Formula	Symmetry	Case	Method	Trap level E_t − E_v (+2/0) [eV]	dε(+2/0)/dP, referenced to the VBM [meV/GPa]	Pressure coefficient of the energy separation from the (+2/0) level up to the CBM [meV/GPa]
zinc-blende InP	F-43m	Be on In's site next to a vacancy of P, in its lowest form at each charge	DFT (r2SCAN)	0.21	-104	189